First-principles data

[rVV10] CTe2 in P42/mnm, pressure: 2 GPa: mean atomic volume = 30.5 A^3/atom